Calculated properties

39H-carborundum was studied in DFT (r2SCAN), where its occupation n_3p per Si atom equals 2.0, its occupation n_2p per C atom equals 3.8 and its VBM-referenced center of mass of the occupied C 2p partial DOS equals -3.72 eV.